GGA-PBEsol predicts that Sn2Cd2Se3Te (space group Pm, monoclinic) (fixed Zn2Cd2Se3Te cell) (remark: without LO-TO splitting) has a highest optical phonon frequency at Γ of 150 cm-1.
PET-OMAD-S (machine-learned potential) predicts that Ti4CuInC2 (space group P-6m2) (remark: doubtful: the cell is unstable against strain in DFT) has a VRH shear modulus G of 67.05 GPa, a VRH Young's modulus of 172.6 GPa, a C11 of 253.0 GPa, a C12 of 85.72 GPa, a C13 of 81.38 GPa and a C33 of 215.5 GPa.
HSE predicts that LiCd2InS4 (lithium cadmium indium sulfide) (space group I-42m, tetragonal) has a cell volume per atom of 24.2 Å³ per atom.
HSE predicts that Ba2SrMoO6 (barium strontium molybdenum oxide) (space group Fm-3m, cubic) has a calculated minimum direct band gap of 3.577 eV.
GGA-PBEsol gives KCu2BiCl6 (potassium copper bismuth chloride) (space group R-3, rhombohedral) a C44 of 4.54 GPa, a Poisson's ratio (Voigt–Reuss–Hill average) of 0.381, a polycrystalline P-wave velocity of 2.532 km s⁻¹, a transverse sound velocity vt of the polycrystalline aggregate of 1.112 km s⁻¹ and an elastic-constant Debye temperature TD of 122.2 K.
evGW0@r2SCAN gives Mg2SSe (space group R-3m, rhombohedral) ((0001) plane strained biaxially by +0.5%) a calculated electronic band gap of 3.64 eV.
SCAN predicts that In4P3Te (space group Pm-3m) has a ΔEf of -0.03 eV atom⁻¹.
HSE gives gallium sesquitelluride (space group I41md, tetragonal) (fixed In2Te3 cell) a calculated electronic band gap of 1.63 eV. When unstrained Ga2Te3 (F-43m) is measured, the band gap is 1.1 eV (298 K).
r²SCAN predicts that Sc2SnSiO7 (space group Cm, monoclinic) has a ⟨dNN⟩ (Si site, 4-fold coordination) of 1.640 Å.
GGA-PBEsol gives SrN6 (space group Fddd) (at 7.5 GPa) (remark: without LO-TO splitting) a highest optical phonon frequency at Γ of 2219 cm-1.
GGA-PBEsol gives K3NaMoWO8 (space group P3m1) (+0.5% uniaxial strain along [11-20]) a cell volume per atom of 17.1 Å³ per atom.
r²SCAN predicts that La3Ga2 (space group I4/mmm) has a crystallographic density Dx of 6.507 g cm⁻³, an average nearest-neighbor distance ⟨dNN⟩ of 3.219 Å, an a-axis length of 3.859 Å, a length of lattice vector c of 19.06 Å and a ⟨dNN⟩ (Ga site, 8-fold coordination) of 3.261 Å.